[r2SCAN ΔSCF on r2SCAN+rVV10 geometries] hydroxylated alpha-phase Al₂O₃ (0001) with 15.3 × 10¹⁴ bridging OH groups per cm², Cl atom (in Cl4Si2; bonded to Si; accepting an H bond from O; one of 3 alike) of the adsorbed product of the step O-H* + O-Si(SiCl3)Cl2* → (O)2Si(SiCl3)Cl* + HCl (earlier: Si2Cl6 binds at O-H and loses Cl as HCl; SiCl3 = trichlorosilyl), coverage 0.73 × 10¹⁴ cm⁻² (remark: its lab check passed, but had no case like this; the product may have lower forms): core-level Cl 2p3/2 binding energy (from the vacuum level of the adsorbate-free surface, calibrated to one measured line) = 204.39 eV
[harmonic transition-state theory on optB88-vdW//rev-vdW-DF2] reaction RuCp2* → Ru(Cp)* + (Cp)* on Ru(10-15) precovered with 11.8 H per nm², A = 1.69 nm² (remark: the same calculation in rev-vdW-DF2 missed its lab check on clean surfaces' barriers; may be too fast, as any rise to the separated fragments isn't counted): log10 of the reaction probability per collision from the gas (300 °C, if the layer doesn't block it) = 0.0
[r2SCAN] amorphous In-Ga mixed oxide with a molar In-to-Ga ratio of 1:1, O atom (bonded to 3 In and 1 Ga; 3.80 Å from the defect) at two interstitial H from a split H2 (charge 0; as one H on metal and a hydroxyl; the metals nearest to either H are In at 1.8 Å, Ga at 2.3 Å, In at 2.7 Å, In at 2.7 Å and In at 2.8 Å) (remark: such values missed their lab check; a learned potential made the glass; the sign means little, as η is near 1): quadrupole coupling C_Q of ¹⁷O = -2.58 MHz, field-gradient asymmetry η = 0.99
[binary-encounter-Bethe (BEB) theory on G0W0 levels//ωB97X-D3(BJ)] gaseous Zn(NCO), name: (isocyanato)zinc (remark: not checked against measurements): total electron-impact ionization cross section at 70 eV = 7.74 Å², total electron-impact ionization cross section at 100 eV = 7.89 Å², total electron-impact ionization cross section at 200 eV = 6.94 Å², total electron-impact ionization cross section at 500 eV = 4.59 Å², total electron-impact ionization cross section at 1000 eV = 2.96 Å²
[RPBE//rev-vdW-DF2] adsorbed MoF₅ + adsorbed H → adsorbed MoF₄ + adsorbed HF on Si-terminated Mo₅Si₃(110) (remark: a much lower path may exist): activation barrier from the separately adsorbed reactants = 2.31 eV
[transition-state theory on r2SCAN+rVV10] one adsorbed Zn atom on an Os(0001) substrate (remark: this method missed its lab check on barriers): rate per path of hopping in the easiest direction (25 °C) = 1e+10 s⁻¹, rate per path of hopping in the easiest direction (100 °C) = 2.9e+10 s⁻¹, rate per path of hopping in the easiest direction (250 °C) = 9.9e+10 s⁻¹
[r2SCAN+rVV10] free-standing (101) slab of tetragonal (P42/nmc) ZrO₂ with 6 cation layers, a × b × c = 3.6 × 3.6 × 5.2 Å for indexing, unterminated, 1 Ce_Zr in a 45 Å² surface cell, dopants in the sub-surface cation layer (remark: not checked against measurements): mean effective coordination number of Ce = 7.8, mean bond length of Ce = 2.308 Å, mean Bader charge of Ce = 2.40 e, mean change in the bond vectors far from the dopants = 0.02 Å
[r2SCAN+rVV10] m-HfO₂ in P21/c with Se replacing anions on 1.56% of anion sites, no applied stress or strain, modeled with a Hf₃₂O₆₃Se cell: monoclinic angle = 99.1 degrees, volume per cation site = 34.44 Å³